First-principles data

[a mean-field microkinetic model on optB88-vdW//rev-vdW-DF2 (worse than guessing on published processes)] NbSi2 thermal ALD with alternating NbBr5 and SiH2I2 pulses, NbBr5 first, on Si-terminated NbSi2(10-12), doses: 10 Pa for 2 s then 100 Pa for 10 s, with 5 s purges (remark: this model missed its lab check; some by-products' volatility is assumed; saturation is unsure, as dense layers rebuild the surface; no growth of NbSi2; that may be false, as this functional puts deposition too far uphill; the outcome rests on a by-product's vapour pressure, which is very unsure): net Nb atom uptake per ALD cycle at 100 °C = 0.019 atoms/nm², net Si atom uptake per ALD cycle at 100 °C = 0.039 atoms/nm²
[PW6B95-D3(BJ)//ωB97X-D3(BJ)] reactant complex of the gas-phase reaction Hf(CH3O)3Cp + SiH(OSiH3)3 → Hf(Si(OSiH3)3)(CH3O)2Cp + CH3OH, singlet; second reactant: a molecular model of a hydride; surface modeled: silica (remark: not checked against measurements): enthalpy relative to the separated reactants at 298 K = -57.2 kJ/mol